TiNbO4 in P2_1, monoclinic, in the unit cell of YNbO4; DFT (PBEsol); mean distance to the nearest neighbour 1.947 Å; mean distance from the Ti site to its 7 nearest neighbours 2.233 Å
V2Mo2Ge3Si5 in Amm2, on the lattice of Nb2Mo2Ge3Si5; r2SCAN meta-GGA; mean distance to the nearest neighbour 2.632 Å; mean distance from the V site to its 10 nearest neighbours 2.679 Å
GeO, isolated sheet; DFT (PBE); mean distance to the nearest neighbour 2.098 Å; height between the outermost atoms 2.114 Å; lattice constant a 3.624 Å; mean distance from the Ge site to its 4 nearest neighbours 2.098 Å
La2FeGaO6 in R-3, rhombohedral, in the unit cell of La2FeAlO6; DFT (PBE); mean distance to the nearest neighbour 2.042 Å; mean distance from the Ga site to its 6 nearest neighbours 1.963 Å
Ni3Cu3Al2 in R-3m, rhombohedral, in the unit cell of Ni3Cu3Sn2; DFT (PBE); mean distance to the nearest neighbour 2.591 Å; mean distance from the Al site to its 14 nearest neighbours 2.789 Å
TiMo3Se4Te4, isolated sheet, in the unit cell of Hf3TiSe4Te4; DFT (PBE); mean distance to the nearest neighbour 2.627 Å; height between the outermost atoms 3.515 Å; mean distance from the Mo site to its 6 nearest neighbours 2.740 Å
Al4Se3Te3 in P2/m, monoclinic, +1% (001) biaxial strain, out-of-plane dimension fixed; PBE+D3(BJ); mean distance to the nearest neighbour 2.584 Å; shortest distance from Se to its first shell of neighbours 2.457 Å; longest distance from Se to its first shell of neighbours 2.853 Å
WMoSe4, isolated sheet, uniaxial strain of +2.25% parallel to the shortest primitive vector, no Poisson relaxation; DFT (PBEsol); mean distance to the nearest neighbour 2.516 Å; height between the outermost atoms 3.308 Å; shortest distance from W to its first shell of neighbours 2.514 Å; longest distance from W to its first shell of neighbours 2.532 Å
Mo4GaTe8 in F-43m, cubic, +2% (001) biaxial strain, out-of-plane dimension fixed; DFT (PBE); mean distance to the nearest neighbour 2.664 Å; shortest distance from Mo to its first shell of neighbours 2.652 Å; longest distance from Mo to its first shell of neighbours 3.096 Å
AgBr, isolated sheet; DFT (PBEsol); mean distance to the nearest neighbour 2.712 Å; height between the outermost atoms 3.899 Å; lattice constant a 4.248 Å; mean distance from the Ag site to its 7 nearest neighbours 2.806 Å
GaAlO3 in Cm, monoclinic, +1% (001) biaxial strain, out-of-plane dimension fixed; DFT (PBE); mean distance to the nearest neighbour 1.851 Å; shortest distance from O to its first shell of neighbours 1.795 Å; longest distance from O to its first shell of neighbours 2.130 Å
LiMgGa2Ge2 in P3m1, trigonal, [0001], [1-100] shear strain component = +2.25%; DFT (PBEsol); mean distance to the nearest neighbour 2.675 Å; shortest distance from Li to its first shell of neighbours 2.813 Å; longest distance from Li to its first shell of neighbours 3.302 Å